{"compound": "Mo growth on Mo(110) by thermal ALD, half-cycle A: Mo(C₆H₆)(CO)₃, half-cycle B: N₂H₄", "system": "doses: 10 Pa for 2 s then 100 Pa for 10 s, with 5 s purges", "method": "a mean-field microkinetic model on RPBE//rev-vdW-DF2 (worse than guessing on published processes)", "remark": "this model missed its lab check; the model has no sink for the precursor's carbon, so any that stays limits growth; saturation is unsure, as dense layers rebuild the surface; self-limited growth, with solid C favoured; the precursor alone deposits more if its residues can form a compound; growth that counts as self-limited may still rise with the dose", "net number of Mo atoms deposited per unit area per cycle at 300 °C [atoms/nm²]": 3.4, "net number of Mo atoms deposited per unit area per cycle at 400 °C [atoms/nm²]": 1.4}